compound	symmetry	method	result
MgCaS2	No. 166	r²SCAN	volume 20.3 Å³/atom
NiGe (nickel monogermanide)	No. 63	r²SCAN	spin polarisation of the current, negative for the minority spin 0.00 %; lowest plasma frequency of any direction 4.87 eV; highest plasma frequency of any direction 6.63 eV; resistivity times mean free path 9.1 10⁻¹⁶ Ω m²; resistivity times mean free path, along the best axis 7.6 10⁻¹⁶ Ω m²; resistivity times mean free path, along the worst axis 14.3 10⁻¹⁶ Ω m²
V3AlGa2O12	No. 2	r²SCAN	energy of formation -2.46 eV/atom
Cu3K3P2	No. 166	r2SCAN+rVV10	shear modulus 15 GPa; Young's modulus 39 GPa